Calculated properties

According to r2SCAN+rVV10, the reaction Si-H + H2S → Si-SH + H2 of one molecule with one Si-H bond in non-crystalline SiCN hydrogenated to 39 at.% H (cell formula Si₃₆N₂₂C₂₈H₅₄) (for cleavage of one typical Si–H bond of length 1.5 Å, Si center bound to 1 H, 1 N and 2 C, departing H bound to 1 Si) (remark: the glass is a bond-switching model) has a theoretical gamma-point energy gap of the simulation cell before exposure to the molecule of 3.94 eV, a theoretical HOMO–LUMO gap of the reactant-complex cell at Γ of 4.04 eV, a theoretical electronic gap of the cell at k = 0 in the transition state (TS) of 3.29 eV and a theoretical product-state energy gap of the cell at the Gamma point of 3.97 eV.

According to PBE0-D3(BJ) on r2SCAN+rVV10 geometries, the reaction Al-N + H2 → Al-H + H-N of one molecule with one Al-N bond in amorphous AlN (at one 1.9 Å bond picked as typical, with the attacked Al bonded to 4 N, and the leaving N to 4 Al at angles of 112°, 116° and 121° to the bond) (remark: a learned potential made the glass; the attacked bond doesn't fully break) has a theoretical electronic gap of the cell at k = 0 in the transition state (TS) of 4.61 eV and a theoretical product-state energy gap of the cell at the Gamma point of 4.64 eV.

At the PBE0-D3(BJ) on r2SCAN+rVV10 geometries level, the reaction Al-O + H2 → Al-H + H-O of one molecule with one Al-O bond in Al₂O₃ in non-crystalline form (for one representative 1.78 Å Al–O bond, attacked Al coordinated by 5 O, leaving O by 3 Al, at 129° and 136° to the breaking bond) (remark: a learned potential made the glass; the attacked bond doesn't fully break; a higher saddle may lie on the way) shows a theoretical electronic gap of the cell at k = 0 in the transition state (TS) of 5.15 eV.

At the PBE0-D3(BJ) on r2SCAN+rVV10 geometries level, the reaction In-O + HF → In-F + H-O of one molecule with one In-O bond in In₂O₃ in non-crystalline form (for one representative 2.14 Å In–O bond, attacked In coordinated by 6 O, leaving O by 3 In, at 100° and 118° to the breaking bond) (remark: a learned potential made the glass) shows a theoretical gamma-point energy gap of the simulation cell before exposure to the molecule of 2.84 eV.